ZrSeS on GaS
functional: r2SCAN+rVV10 with HSE06 band edges
conduction band offset (ZrSeS relative to GaS): -1.35 eV

TiNBr on InSe
functional: r2SCAN+rVV10 with HSE06 band edges
conduction band offset (TiNBr relative to InSe): -1.26 eV

bilayer with tungsten sulfoselenide on top of phosphorene
functional: r2SCAN+rVV10 with HSE06 band edges
conduction band offset (WSeS relative to phosphorene): -0.174 eV

bilayer with MoTeSe on top of tungsten disulfide
functional: r2SCAN+rVV10 with HSE06 band edges
conduction band offset (MoTeSe relative to WS2): -0.367 eV